Relaxed structures from a DFT study of these cases:
- an O vacancy with added 2 H near the interface of amorphous HfO2 on amorphous Al2O3
- an O vacancy near the interface of amorphous HfO2 on amorphous Al2O3

They can include metastable forms and reference structures, such as a clean host or a free molecule. Learned potentials proposed many of the starting structures, and made any amorphous part.

A periodic cell (Al52H2Hf40O157, charge +1, net moment 1 μB), relaxed in r2SCAN:
251
Lattice="11 0 0 0 11 0 0 0 23.3476" pbc="T T T"
Al 3.34 7.154 0.062
O 0.779 4.499 0.158
Hf 0.085 6.537 0.289
Hf 1.231 9.481 0.327
Hf 4.721 2.229 0.433
O 9.691 3.073 0.511
O 2.462 0.143 0.555
O 3.786 5.439 0.555
O 7.14 7.25 0.613
Hf 8.199 1.825 0.81
Hf 4.521 9.97 1.045
Hf 8.082 8.931 1.08
O 1.788 7.613 1.201
O 10.058 8.201 1.167
O 4.447 7.813 1.379
O 8.626 10.967 1.471
O 7.501 4.969 1.599
O 0.994 1.909 1.673
Hf 5.394 5.771 1.84
O 6.34 9.809 1.81
O 5.085 3.699 1.931
O 4.443 1.075 2.02
O 10.197 5.593 2.018
Hf 0.073 3.731 2.141
O 0.865 9.923 2.314
O 7.088 1.746 2.613
Hf 2.332 0.686 2.757
O 3.439 9.882 2.777
O 1.687 4.396 2.964
Hf 2.905 7.941 3.153
Hf 10.642 8.456 3.152
O 8.455 9.047 3.172
Hf 8.485 5.27 3.343
O 3.929 6.23 3.34
Hf 7.397 10.881 3.372
O 9.565 3.464 3.547
O 6.608 6.442 3.488
Hf 5.298 2.551 3.628
O 1.121 7.271 3.679
O 3.456 1.815 4.105
O 9.448 6.996 4.155
O 7.105 3.959 4.331
O 1.249 0.818 4.441
O 8.965 0.546 4.502
O 4.561 4.158 4.543
Hf 2.66 4.997 4.539
Hf 7.483 7.929 4.728
O 6.322 9.719 4.681
O 10.77 9.186 5.022
O 6.454 1.536 5.146
Hf 8.393 2.502 5.051
O 3.209 8.252 5.161
Hf 10.754 0.132 5.521
O 1.833 3.442 5.514
Hf 5.806 5.506 5.511
O 7.817 6.025 5.671
O 1.424 6.029 5.911
O 5.765 7.528 5.856
O 4.159 0.223 6.038
Hf 4.677 9.272 6.011
Hf 2.615 1.596 6.074
O 10.115 5.126 6.114
Hf 10.607 7.195 6.05
O 10.292 2.097 6.188
O 8.545 8.649 6.212
O 3.904 5.556 6.504
O 1.416 0.029 6.85
O 4.277 2.779 6.859
O 8.146 3.211 6.89
Hf 0.656 4.148 6.994
Hf 5.627 1.25 7.177
O 0.979 8.186 7.302
O 6.341 5.02 7.434
Hf 2.716 6.953 7.382
O 9.907 10.638 7.441
O 7.714 0.867 7.517
Hf 8.459 5.148 7.461
Hf 7.93 9.878 7.583
O 5.883 10.116 7.631
O 1.601 2.461 7.832
O 9.61 6.982 7.819
O 3.711 8.709 7.85
Hf 9.419 1.847 8.096
Hf 4.739 4.178 8.329
O 1.501 5.495 8.305
O 10.101 3.858 8.42
Hf 0.657 9.903 8.361
O 3.865 0.82 8.627
O 5.907 2.525 8.796
O 3.999 6.066 9.091
O 10.987 0.858 9.378
O 8.37 9.301 9.385
Hf 4.301 9.959 9.424
O 8.362 5.537 9.502
Hf 2.227 1.653 9.578
O 3.21 3.529 9.595
O 2.119 10.368 9.74
Hf 9.384 7.407 9.833
O 0.02 8.695 9.929
O 8.793 2.272 9.966
O 5.726 8.488 10.036
Hf 2.215 5.265 10.139
O 5.883 0.062 10.317
O 2.235 7.271 10.436
Hf 9.538 4.135 10.517
O 0.754 3.953 10.619
Hf 5.557 2.057 10.759
O 5.562 4.102 10.786
Hf 4.393 7.185 10.927
O 10.42 6.167 11.024
Hf 7.176 9.658 11.054
O 3.706 1.563 11.246
Hf 10.172 0.842 11.271
O 3.662 9.124 11.265
Hf 1.561 8.961 11.423
O 8.293 7.911 11.479
O 1.276 1.522 11.597
O 8.253 0.296 11.759
Al 6.464 4.842 12.043
O 10.108 2.7 12.069
O 8.212 4.541 12.056
O 6.024 6.564 12.077
O 10.954 10.146 12.127
Al 0.795 3.21 12.2
H 3.169 5.903 12.201
O 6.448 2.112 12.622
Al 2.724 1.269 12.718
Al 10.566 6.498 12.747
Al 7.381 7.413 12.975
O 1.052 7.481 12.962
O 6.771 9.171 13.005
O 0.2 4.836 13.116
O 2.112 10.503 13.206
Al 8.111 1.387 13.283
O 2.157 3.09 13.352
O 8.944 6.49 13.614
O 4.171 0.753 13.717
O 9.812 0.764 13.703
Al 2.669 6.703 13.712
O 6.521 4.631 13.841
Al 0.321 10.699 13.877
H 10.818 4.489 13.976
Al 8.286 4.597 13.959
Al 5.614 1.628 14.145
O 3.475 8.26 14.071
O 8.658 2.875 14.268
Al 3.552 10.076 14.281
O 7.005 0.552 14.502
O 4.316 5.918 14.511
Al 6.817 9.79 14.671
Al 1.687 4.003 14.848
O 6.692 7.337 14.757
O 0.892 1.245 14.89
Al 10.21 2.109 14.917
Al 4.869 7.589 15.046
Al 5.361 4.671 15.142
O 1.919 5.776 15.094
O 10.831 9.663 15.226
O 10.908 3.826 15.323
O 5.164 9.551 15.296
O 5.229 2.866 15.367
O 8.223 9.205 15.583
O 8.439 5.198 15.771
Al 8.21 7.316 15.828
O 3.004 10.737 15.823
Al 2.185 1.27 16.109
O 2.52 3.114 16.071
O 9.994 7.087 16.197
O 9.657 1.227 16.335
Al 9.33 10.418 16.35
Al 10.245 5.22 16.465
Al 0.07 8.465 16.509
O 4.307 7.38 16.717
O 5.855 4.917 16.886
Al 2.279 6.246 16.855
Al 4.354 10.281 17.009
Al 5.506 2.408 17.125
O 5.253 0.747 17.249
O 1.631 7.911 17.161
O 7.246 2.852 17.342
Al 7.643 4.662 17.317
O 0.729 5.494 17.379
O 7.398 7.16 17.465
Al 8.504 1.654 17.567
O 10.353 9.699 17.639
O 8.014 10.973 17.595
O 2.458 1.502 17.81
Al 5.652 7.62 17.82
Al 2.588 3.336 17.868
O 9.582 4.357 17.912
O 3.209 5.158 17.917
O 5.578 9.346 18.029
O 2.999 10.043 18.244
O 4.433 3.152 18.428
Al 4.928 4.978 18.475
Al 2.142 8.633 18.707
Al 6.935 10.216 18.722
O 1.176 3.532 18.971
O 9.139 2.044 19.132
Al 0.166 5.046 19.065
O 7.628 5.113 19.062
O 5.356 6.583 19.188
Al 2.709 0.47 19.305
Al 8.052 6.946 19.259
Al 10.713 10.357 19.251
O 9.78 6.819 19.5
O 7.729 8.831 19.507
O 0.88 0.598 19.616
Al 8.824 3.827 19.584
O 0.688 8.957 19.677
O 1.154 6.231 19.997
O 3.082 7.9 19.973
O 6.733 0.416 20.089
Al 1.021 2.287 20.218
O 2.779 1.99 20.3
O 5.38 4.429 20.29
Al 4.011 3.2 20.428
O 9.463 10.772 20.394
Al 8.287 1.274 20.538
O 10.269 4.219 20.547
Al 0.034 7.529 20.48
O 3.798 10.63 20.583
Al 2.723 6.298 20.82
O 7.854 3.034 20.869
Al 5.761 6.087 21.001
O 7.318 6.954 21.002
O 3.016 4.52 21.156
Al 7.305 8.691 21.215
Al 4.02 8.866 21.164
Al 5.325 0.271 21.269
O 5.1 2.22 21.446
O 5.716 9.351 21.494
Al 6.412 3.481 21.669
O 4.362 6.957 21.744
O 0.505 2.416 21.922
Al 9.579 10.628 22.142
O 0.109 8.078 22.19
O 8.509 1.007 22.314
Al 10.403 3.874 22.354
O 6.422 5.091 22.434
O 8.431 9.3 22.44
O 1.974 6.343 22.465
O 9.482 5.545 22.732
O 3.167 8.956 22.807
Al 2.537 4.549 22.931
O 0.13 10.953 22.872
O 5.204 0.332 23.051
O 2.856 2.778 23.249
Al 1.372 1.533 23.285
O 6.646 2.704 23.311
Al 7.815 5.723 23.342

A periodic cell (Al52H2Hf40O157, charge +4), relaxed in HSE06:
251
Lattice="11 0 0 0 11 0 0 0 23.3476" pbc="T T T"
Al 3.288 7.167 0.037
O 0.724 4.515 0.14
Hf 0.026 6.55 0.237
Hf 1.169 9.491 0.311
Hf 4.655 2.267 0.441
O 9.644 3.084 0.498
O 3.744 5.45 0.528
O 2.407 0.15 0.575
O 7.097 7.251 0.634
Hf 8.15 1.835 0.781
Hf 8.037 8.942 1.019
Hf 4.464 9.994 1.043
O 10.028 8.23 1.112
O 1.741 7.616 1.195
O 4.376 7.822 1.374
O 8.563 10.978 1.469
O 7.44 4.968 1.579
O 0.932 1.901 1.667
Hf 5.344 5.785 1.819
O 6.297 9.816 1.773
O 4.385 1.092 2.03
O 5.033 3.718 1.956
O 10.152 5.609 1.996
Hf 0.015 3.728 2.093
O 0.832 9.907 2.314
O 7.059 1.757 2.629
Hf 2.295 0.688 2.741
O 3.412 9.874 2.816
O 1.659 4.348 2.914
Hf 2.848 7.929 3.093
Hf 10.604 8.423 3.099
O 8.416 9.018 3.123
Hf 8.44 5.257 3.292
O 3.876 6.233 3.326
Hf 7.381 10.87 3.307
O 9.521 3.471 3.522
O 6.572 6.42 3.506
Hf 5.273 2.564 3.636
O 1.091 7.264 3.665
O 3.418 1.843 4.109
O 9.399 6.979 4.138
O 7.077 3.964 4.346
O 8.935 0.535 4.469
O 1.242 0.796 4.455
Hf 2.615 4.941 4.455
O 4.532 4.179 4.565
Hf 7.457 7.92 4.691
O 6.306 9.707 4.651
Hf 8.37 2.49 5.019
O 10.72 9.162 4.968
O 6.433 1.551 5.183
O 3.176 8.159 5.249
Hf 10.714 0.098 5.463
O 1.792 3.453 5.541
Hf 5.808 5.505 5.514
O 7.813 6.03 5.708
O 1.383 6.002 5.848
O 5.751 7.524 5.844
O 4.147 0.215 6.048
Hf 2.586 1.597 6.04
Hf 10.475 7.204 6.018
Hf 4.701 9.287 5.96
O 10.249 2.03 6.157
O 10.117 5.123 6.168
O 8.539 8.628 6.192
O 3.92 5.528 6.629
O 4.266 2.742 6.848
O 1.415 0.01 6.855
O 8.154 3.17 6.897
Hf 0.707 4.223 7.045
Hf 2.656 7.083 7.069
Hf 5.623 1.225 7.173
O 0.887 8.201 7.238
O 9.909 10.607 7.41
O 6.347 5.003 7.457
Hf 8.454 5.114 7.47
O 7.701 0.806 7.595
Hf 7.955 9.821 7.606
O 5.88 10.047 7.624
O 1.614 2.473 7.838
O 9.557 6.981 7.835
O 3.686 8.697 7.823
Hf 9.426 1.821 8.035
Hf 4.709 4.166 8.236
Hf 0.666 9.925 8.315
O 10.122 3.831 8.41
O 1.573 5.629 8.364
O 3.906 0.757 8.659
O 5.886 2.53 8.796
O 4.04 6.012 9.331
O 0.013 0.801 9.355
O 8.521 9.262 9.4
Hf 4.33 9.884 9.37
O 8.426 5.501 9.543
Hf 2.217 1.63 9.579
O 3.245 3.535 9.586
Hf 9.483 7.313 9.837
O 2.13 10.387 9.772
O 0.268 8.496 9.949
O 8.905 2.209 9.991
O 5.855 8.454 10.063
Hf 2.254 5.139 10.159
O 5.885 10.969 10.397
O 0.863 3.753 10.521
Hf 9.616 4.076 10.498
Hf 5.566 2.011 10.736
O 5.565 4.049 10.912
Hf 4.732 7.027 10.87
O 3.477 8.638 10.928
O 10.591 6.013 10.974
Hf 7.318 9.657 11.054
Hf 10.195 0.946 11.243
O 3.707 1.569 11.197
Hf 1.488 9.124 11.42
O 8.416 7.843 11.465
O 1.295 1.461 11.588
O 8.31 0.297 11.775
O 3.064 6.11 11.869
O 10.21 2.754 12.121
O 8.334 4.444 12.081
Al 6.612 4.622 12.119
O 10.953 10.198 12.109
Al 0.91 3.21 12.226
O 6.186 6.402 12.182
O 6.489 2.088 12.627
Al 2.789 1.271 12.689
Al 10.708 6.249 12.722
O 0.974 7.559 12.878
Al 7.57 7.329 12.969
O 6.907 9.083 12.952
O 0.724 4.841 13.093
O 2.173 10.49 13.152
Al 8.136 1.33 13.321
O 2.234 2.902 13.389
H 5.109 5.864 13.531
Al 2.516 6.728 13.496
O 4.262 0.671 13.605
O 9.099 6.338 13.574
O 9.835 0.718 13.753
Al 0.383 10.77 13.843
O 6.637 4.508 13.915
O 3.526 8.18 13.907
Al 8.436 4.529 14.017
Al 5.656 1.559 14.131
H 0.42 8.533 14.198
Al 3.626 10.056 14.248
O 8.646 2.79 14.3
O 4.576 5.827 14.35
O 7.022 0.463 14.498
Al 6.863 9.69 14.609
Al 1.545 4.114 14.689
O 6.79 7.362 14.728
O 0.278 9.239 14.873
O 0.844 1.131 14.988
Al 10.204 2.105 14.963
O 2.106 5.853 15.024
Al 4.904 7.621 14.983
Al 5.499 4.497 15.23
O 5.188 9.475 15.166
O 10.831 3.825 15.308
O 5.254 2.717 15.452
O 8.281 9.233 15.604
O 8.43 5.214 15.807
O 3.134 10.852 15.766
Al 8.21 7.296 15.902
O 2.404 3.204 15.99
Al 2.218 1.369 16.059
O 9.979 7.101 16.197
O 9.558 1.237 16.367
Al 10.248 5.189 16.441
Al 0.078 8.433 16.517
Al 9.043 10.516 16.538
O 4.285 7.252 16.583
Al 2.341 6.276 16.802
O 5.854 4.921 16.906
Al 4.244 10.359 17.102
O 1.641 7.919 17.162
Al 5.514 2.343 17.253
O 0.755 5.508 17.296
O 7.223 2.902 17.41
Al 7.644 4.721 17.378
O 10.397 9.819 17.43
O 7.333 7.159 17.459
O 5.345 0.662 17.559
Al 8.508 1.766 17.646
O 7.923 0.09 17.74
O 2.561 1.555 17.748
Al 2.563 3.398 17.792
Al 5.572 7.578 17.768
O 9.58 4.422 17.945
O 3.206 5.168 17.898
O 5.425 9.29 17.929
O 2.865 10.094 18.219
O 4.419 3.168 18.429
Al 4.903 4.968 18.499
Al 2.073 8.655 18.716
Al 6.637 10.366 18.69
O 1.164 3.54 18.913
Al 0.189 5.041 19.002
O 7.602 5.167 19.104
O 9.147 2.121 19.194
O 5.288 6.593 19.162
Al 10.669 10.429 19.166
Al 2.651 0.534 19.287
Al 7.939 7.039 19.278
O 7.49 8.931 19.436
O 0.824 0.678 19.508
O 9.652 6.991 19.497
Al 8.806 3.907 19.647
O 0.585 9.005 19.589
O 1.082 6.297 19.934
O 3.009 7.952 19.983
O 6.645 0.484 20.145
Al 0.958 2.339 20.197
O 2.712 2.021 20.299
O 5.316 4.458 20.296
O 9.42 10.792 20.33
Al 3.934 3.237 20.443
Al 10.951 7.588 20.444
Al 8.233 1.306 20.544
O 10.292 4.27 20.538
O 3.748 10.665 20.539
Al 2.643 6.336 20.804
O 7.822 3.081 20.898
Al 5.697 6.125 21.001
O 7.216 7.047 20.994
O 2.931 4.558 21.132
Al 7.201 8.791 21.163
Al 3.951 8.908 21.172
Al 5.236 0.326 21.297
O 5.019 2.276 21.475
O 5.623 9.413 21.547
Al 6.356 3.512 21.672
O 4.288 6.987 21.727
O 0.449 2.424 21.906
Al 9.556 10.633 22.076
O 0.08 8.11 22.154
O 8.498 1.017 22.298
Al 10.364 3.882 22.341
O 6.375 5.127 22.419
O 8.374 9.333 22.387
O 1.908 6.361 22.452
O 9.426 5.553 22.713
O 3.102 8.981 22.809
O 0.095 10.961 22.833
Al 2.479 4.567 22.913
O 5.112 0.38 23.066
O 2.791 2.798 23.243
Al 1.317 1.543 23.274
O 6.59 2.718 23.312
Al 7.766 5.738 23.331

A periodic cell (Al52H2Hf40O157, charge +3, net moment 1 μB), relaxed in HSE06:
251
Lattice="11 0 0 0 11 0 0 0 23.3476" pbc="T T T"
Al 3.326 7.176 0.014
O 0.753 4.523 0.133
Hf 0.053 6.56 0.253
Hf 1.229 9.51 0.285
Hf 4.688 2.266 0.421
O 9.673 3.09 0.494
O 3.77 5.463 0.526
O 2.458 0.169 0.552
O 7.108 7.282 0.598
Hf 8.186 1.838 0.774
Hf 4.505 10.001 1.026
O 1.794 7.645 1.149
O 10.028 8.213 1.136
Hf 8.056 8.957 1.054
O 4.418 7.838 1.348
O 7.467 4.997 1.531
O 8.605 10.991 1.488
O 0.972 1.904 1.665
Hf 5.369 5.789 1.803
O 6.323 9.844 1.798
O 5.067 3.724 1.932
O 4.413 1.112 2.018
O 10.181 5.599 1.983
Hf 0.064 3.736 2.094
O 0.857 9.942 2.279
O 7.083 1.776 2.602
Hf 2.33 0.702 2.744
O 3.437 9.893 2.774
O 1.696 4.372 2.899
Hf 2.868 7.947 3.03
Hf 10.617 8.502 3.106
O 8.424 9.054 3.145
Hf 8.468 5.266 3.233
O 3.898 6.252 3.302
Hf 7.424 10.915 3.336
O 9.56 3.483 3.508
O 6.604 6.426 3.486
Hf 5.296 2.556 3.607
O 1.096 7.331 3.566
O 3.465 1.828 4.12
O 9.378 6.989 4.115
O 7.141 4.014 4.355
O 8.98 0.605 4.485
O 1.287 0.816 4.473
Hf 2.67 4.96 4.468
O 4.576 4.153 4.55
Hf 7.431 7.929 4.676
O 6.333 9.755 4.668
Hf 8.402 2.555 5.038
O 10.706 9.224 4.963
O 6.477 1.57 5.144
O 3.119 8.321 5.157
Hf 10.75 0.139 5.485
O 1.855 3.435 5.51
Hf 5.758 5.519 5.55
O 1.233 6.012 5.689
O 7.752 6.137 5.814
O 5.701 7.568 5.766
Hf 4.713 9.323 5.944
O 4.202 0.266 6.032
Hf 10.342 7.184 6.016
Hf 2.634 1.609 6.088
O 9.988 5.085 6.123
O 10.302 2.139 6.192
O 8.549 8.634 6.18
O 3.802 5.76 6.289
Hf 2.538 7.195 6.817
O 1.431 0.017 6.871
O 8.092 3.159 6.937
Hf 0.588 4.127 6.89
O 4.394 2.812 7.005
Hf 5.676 1.25 7.145
O 0.768 8.225 7.18
O 9.901 10.642 7.398
O 7.724 0.79 7.55
O 6.254 5.019 7.484
Hf 8.386 5.121 7.499
Hf 7.955 9.815 7.602
O 5.882 10.043 7.609
O 1.59 2.47 7.814
O 3.648 8.664 7.783
O 9.519 6.943 7.863
Hf 9.419 1.826 8.075
O 1.53 5.585 8.108
Hf 0.623 9.915 8.33
O 10.088 3.842 8.415
O 3.875 0.736 8.594
Hf 4.975 4.005 8.644
O 6.033 2.321 8.94
Hf 4.309 9.896 9.318
O 0.01 0.795 9.358
O 8.507 9.266 9.403
Hf 2.226 1.59 9.542
O 3.21 3.461 9.542
O 4.158 5.868 9.475
O 8.352 5.489 9.552
O 2.119 10.329 9.728
Hf 2.182 5.137 9.829
Hf 9.443 7.313 9.868
O 0.214 8.504 9.914
O 8.908 2.188 10.006
O 5.855 8.385 9.974
O 5.882 10.881 10.373
O 0.82 3.885 10.526
Hf 9.574 4.088 10.523
O 5.611 3.932 10.822
Hf 5.664 1.835 10.889
Hf 4.675 7.163 10.891
O 10.44 6.024 11.051
O 2.294 6.824 11.053
O 3.638 8.919 11.065
Hf 7.324 9.63 11.077
O 3.76 1.501 11.185
Hf 10.221 0.943 11.282
Hf 1.534 9.024 11.395
O 1.335 1.528 11.525
O 8.371 7.855 11.492
O 8.27 0.302 11.77
H 2.34 6.448 11.985
O 10.235 2.777 12.113
O 8.241 4.393 12.06
Al 6.522 4.676 12.093
O 6.141 6.442 12.082
O 0.023 10.207 12.052
Al 0.936 3.271 12.197
Al 2.793 1.262 12.679
O 6.491 2.075 12.723
Al 10.652 6.234 12.79
Al 7.505 7.312 12.986
O 0.714 7.681 12.992
O 6.85 9.09 12.977
O 0.7 4.845 13.137
O 2.193 10.491 13.136
Al 8.138 1.323 13.351
O 2.244 2.918 13.374
O 4.272 0.687 13.639
O 9.014 6.291 13.576
O 9.856 0.732 13.687
H 0.457 8.283 13.795
O 6.573 4.567 13.882
Al 0.393 10.707 13.864
Al 8.356 4.521 14.002
Al 2.949 6.556 13.991
O 3.562 8.223 14.056
Al 5.653 1.558 14.234
O 8.643 2.795 14.298
Al 3.61 10.072 14.275
O 7.048 0.467 14.541
O 4.485 5.912 14.575
Al 6.88 9.701 14.647
Al 1.505 4.07 14.715
O 6.81 7.376 14.756
Al 10.213 2.098 14.943
O 0.223 9.281 14.875
O 0.847 1.15 14.962
Al 4.995 7.638 15.104
Al 5.444 4.598 15.211
O 1.964 5.798 15.217
O 5.224 9.537 15.277
O 5.24 2.806 15.435
O 10.815 3.8 15.352
O 8.295 9.22 15.622
O 8.389 5.206 15.815
O 3.1 10.827 15.784
Al 8.236 7.284 15.922
O 2.385 3.186 16.02
Al 2.202 1.339 16.075
O 9.998 7.071 16.187
O 9.55 1.22 16.338
Al 0.096 8.457 16.411
Al 10.196 5.152 16.464
Al 9.1 10.491 16.531
O 4.397 7.417 16.722
O 5.849 4.916 16.934
Al 2.154 6.211 16.953
Al 4.345 10.313 17.043
Al 5.483 2.402 17.216
O 1.614 7.896 17.177
O 5.289 0.735 17.363
O 7.206 2.877 17.435
Al 7.628 4.681 17.391
O 0.632 5.476 17.425
O 7.397 7.178 17.512
O 10.415 9.787 17.464
Al 8.507 1.748 17.632
O 7.968 0.054 17.752
O 2.489 1.544 17.773
Al 2.526 3.373 17.826
O 9.494 4.324 17.923
Al 5.665 7.652 17.876
O 3.165 5.189 17.961
O 5.536 9.368 18.067
O 2.951 10.072 18.206
O 4.38 3.185 18.433
Al 4.886 5.002 18.492
Al 2.115 8.659 18.692
Al 6.834 10.27 18.805
O 1.14 3.54 18.974
Al 0.133 5.052 19.11
O 7.608 5.15 19.129
O 9.167 2.073 19.189
O 5.334 6.6 19.214
Al 10.701 10.394 19.17
Al 2.695 0.505 19.27
Al 8.025 6.964 19.318
O 9.745 6.848 19.527
O 7.645 8.848 19.528
O 0.865 0.622 19.553
Al 8.792 3.852 19.626
O 0.628 8.978 19.6
O 1.128 6.266 19.983
O 3.04 7.939 19.97
O 6.703 0.454 20.158
Al 0.997 2.289 20.206
O 2.748 1.994 20.298
O 5.344 4.44 20.282
O 9.454 10.764 20.341
Al 3.96 3.224 20.415
Al 0.014 7.569 20.46
O 3.789 10.652 20.541
Al 8.279 1.286 20.554
O 10.241 4.258 20.561
Al 2.696 6.324 20.803
O 7.822 3.039 20.883
Al 5.728 6.097 20.999
O 2.981 4.548 21.139
O 7.288 6.978 21.058
Al 3.995 8.899 21.144
Al 7.257 8.718 21.24
Al 5.275 0.312 21.284
O 5.042 2.256 21.457
O 5.676 9.383 21.524
Al 6.37 3.494 21.656
O 4.328 6.981 21.723
O 0.482 2.433 21.906
Al 9.601 10.617 22.084
O 0.105 8.126 22.165
O 8.549 1.006 22.304
Al 10.387 3.889 22.347
O 6.373 5.1 22.424
O 1.944 6.364 22.447
O 8.418 9.33 22.425
O 9.459 5.577 22.716
O 3.152 8.992 22.782
O 0.137 10.974 22.828
Al 2.51 4.575 22.908
O 5.17 0.373 23.054
O 2.823 2.808 23.243
Al 1.356 1.555 23.27
O 6.622 2.704 23.296
Al 7.777 5.777 23.271
